Simulation summary

[binary-encounter-Bethe (BEB) theory on Hartree-Fock orbitals with an ωB97M-V threshold] gaseous SiMe2(CF3), name: dimethyl(trifluoromethyl)silicon (remark: not checked against measurements): σ_ion (total, electron impact, 70 eV) = 12.3 Å², σ_ion (total, electron impact, 100 eV) = 12.5 Å², σ_ion (total, electron impact, 200 eV) = 10.5 Å², σ_ion (total, electron impact, 500 eV) = 6.48 Å², σ_ion (total, electron impact, 1000 eV) = 4.02 Å²
[binary-encounter-Bethe (BEB) theory on Hartree-Fock orbitals with an ωB97M-V threshold] gaseous RuMeCl3, name: trichloro(methyl)ruthenium (remark: not checked against measurements; Hartree-Fock's electronic state may differ from DFT's; a ground state's spin is unsure): σ_ion (total, electron impact, 70 eV) = 16.6 Å², σ_ion (total, electron impact, 100 eV) = 16.2 Å², σ_ion (total, electron impact, 200 eV) = 12.9 Å², σ_ion (total, electron impact, 500 eV) = 7.56 Å², σ_ion (total, electron impact, 1000 eV) = 4.58 Å²
[binary-encounter-Bethe (BEB) theory on Hartree-Fock orbitals with an ωB97M-V threshold] gaseous AlH2(iBu), name: dihydrido(isobutyl)aluminium (remark: not checked against measurements): σ_ion (total, electron impact, 70 eV) = 14.7 Å², σ_ion (total, electron impact, 100 eV) = 14.0 Å², σ_ion (total, electron impact, 200 eV) = 10.8 Å², σ_ion (total, electron impact, 500 eV) = 6.21 Å², σ_ion (total, electron impact, 1000 eV) = 3.73 Å²
[binary-encounter-Bethe (BEB) theory on Hartree-Fock orbitals with an ωB97M-V threshold] gaseous GaMe2(nPr), name: dimethyl(propyl)gallium (remark: not checked against measurements): σ_ion (total, electron impact, 70 eV) = 17.3 Å², σ_ion (total, electron impact, 100 eV) = 16.8 Å², σ_ion (total, electron impact, 200 eV) = 13.4 Å², σ_ion (total, electron impact, 500 eV) = 7.99 Å², σ_ion (total, electron impact, 1000 eV) = 4.91 Å²